GGA-PBEsol gives SrMgGa4 [P6/mmm] a bulk modulus of 47 GPa.
r2SCAN+SOC gives a neutral Al vacancy (site 1 of 3) in Hf2CoAl8 [P4/mmm] (33-atom cell, from the pure elements) (remark: doubtful: it includes the strain energy of another functional's geometry) a formation energy of 1.3 eV.
GGA-PBEsol gives Ca3Ir2Zn3(001) surface [Cmcm] (film thickness 22.2 Å) a density of states within about 0.2 eV of the Fermi level of 0.326 states/eV per atom.
HSE06 hybrid DFT gives a (010) film of yttrium monoaluminate (thickness: approx. 11 Å, indexing: ordered cell, substitution: S for outermost O) an electron affinity of 4.0 eV.
HSE06 hybrid DFT predicts that CuGa2AsTe2 [I-4m2] has a calculated band gap of 0.9 eV.
HSE06 hybrid DFT predicts that a neutral Mg-site vacancy in MgRh2NiC [P4/mmm] (relative to the pure elements, supercell of 30 atoms) (remark: doubtful: it includes the strain energy of another functional's geometry) has a formation energy of 3.9 eV.
HSE06 hybrid DFT predicts that Ga replacing Ge (site 2 of 4) in La2NiCuGe4 [C2] (site fraction 1/16) has a substitution energy of 0.1 eV.
r2SCAN meta-GGA gives MgTi4S8 [R-3m] a lattice constant a of 6.846 Å and a lattice constant c of 18.47 Å.
DFT-LDA predicts that the (001) surface of NiBi2O6 [P42/mnm] (19.5 Å film) has a density of states within about 0.2 eV of the Fermi level of 0.480 states/eV per atom and a spin polarisation near the Fermi level of -5.33 %.
HSE06 hybrid DFT predicts that Te replacing P (next to 6 Ru and 3 Ti) in TiRuP [P31m] (site fraction 1/9) has a substitution energy of 2.8 eV.
CAM-B3LYP gives Bi replacing Sb (site 2 of 3) in Al4B2As3Sb3 [Cm] (site fraction 1/9) a calculated widest gap near the Fermi level of 3.529 eV and a calculated gap between filled and empty levels of 3.529 eV.
r2SCAN meta-GGA gives the (001) surface of Pt3Si [Pnma] (13.8 Å film) a mean distance to the nearest neighbour of 2.354 Å, a distance between the film's outermost nuclei of 12.77 Å and a shortest distance between two atoms of 2.274 Å.
GGA-PBEsol gives a neutral C-site vacancy (site 1 of 2) in V8GaC4 [P-1] (relative to the pure elements, supercell of 26 atoms) a formation energy of 2.5 eV.
WC gives a neutral Au vacancy in CrAuSe4 [P2/m] (24-atom cell) (remark: doubtful) a net spin moment of the cell of 0.001 μB and a largest spin moment on one atom of 3.156 μB.
DFT-LDA gives V2Ti2O7(010) surface [P-1] (film thickness 5.0 Å) a largest spin moment on one atom of 1.941 μB.
MACE-MPA-0 (machine-learned potential) gives neutral In on the Sb site in double perovskite Sr2InSbO6 (relative to the pure elements, supercell of 40 atoms) a formation energy of 3.3 eV.
CHGNet 0.3.0 (machine-learned potential) gives TiGa(001) surface [I41/amd] (film thickness 19.2 Å) a surface energy of 1.1 J/m².
r2SCAN meta-GGA gives the (001) surface of Zr2MoSi6 [C222] (6.7 Å film) a calculated band gap of 0.0 eV.
r2SCAN meta-GGA predicts that RuRh2NiAl4(110) surface [P4mm] (film thickness 6.3 Å) has a surface energy of 2.1 J/m².
GGA-PBEsol predicts that SrRuPF [P4/nmm] has a lowest optical phonon at the zone centre (negative if imaginary) of 72.00 cm⁻¹.
GGA-PBEsol predicts that Rb2K2CdP2(11-20) surface [R-3m] (film thickness 14.5 Å) has an ionization energy of 2.7 eV.
PBEsol+DMFT gives Ti replacing Si in copper(II) metasilicate [Pmma] (25% Ti substitution) (remark: not the ground state) a largest lasting moment of a d shell in the paramagnet of 0.856 μB and a largest instantaneous moment of a d shell of 0.939 μB.
HSE06 hybrid DFT gives a neutral Pt-site vacancy in PtNi3GeSi3 [R3] (relative to the pure elements, supercell of 32 atoms) (remark: doubtful: it includes the strain energy of another functional's geometry) a formation energy of 1.3 eV.
r2SCAN meta-GGA predicts that Fe substituting for Co in NbIr2Co [P4/mmm] (1 in 8) (remark: doubtful: the cells may be in different spin or electronic states, so their differences needn't come from the stated change) has a substitution energy of 0.5 eV.
SevenNet-0 (machine-learned potential) gives LuY2Co9 [R-3m] an elastic constant C44 of 32.16 GPa, a highest zone-centre vibration of the computed cell of 274.0 cm⁻¹, a Poisson's ratio (Hill average) of 0.371, a longitudinal speed of sound in a polycrystal of 4.235 km/s, a transverse speed of sound in a polycrystal of 1.917 km/s and an elastic Debye temperature of 264.8 K.
rVV10 gives a neutral S-site vacancy (site 3 of 7) in W3VS7Se [Pm] (relative to the pure elements, supercell of 24 atoms) a formation energy of 3.1 eV.
HSE06 hybrid DFT predicts that neutral As on the In site (site 1 of 4) in In2Al2AsSb3 [Cm] (supercell size: 48 atoms) has a calculated widest gap near the Fermi level of 0.255 eV and a calculated gap between filled and empty levels of 0.255 eV.
GGA-PBEsol predicts that Ba4Ag2O [P21/m] has a volume of 37 Å³ per atom.
r2SCAN meta-GGA gives Ni6V6O19Cl2 [P1] (middle pair) (remark: doubtful) a calculated widest gap near the Fermi level of 0.990 eV and a calculated gap between filled and empty levels of 0.581 eV.
HSE06 hybrid DFT predicts that CaAg2GaS4(100) surface [I-42m] (film thickness 10.2 Å) has a work function of 6.6 eV.
HISS predicts that the (010) surface of Ag2GaS3 [Cc] (12.0 Å film) has a density of states within about 0.2 eV of the Fermi level of 0.500 states/eV per atom.
HSE06 hybrid DFT predicts that a neutral W-site vacancy (next to 4 Ta, 1 V and 9 W) in TaVW4 [P4/mmm] (supercell size: 24 atoms) has a density of states within about 0.4 eV of the Fermi level of 0.513 states/eV per atom.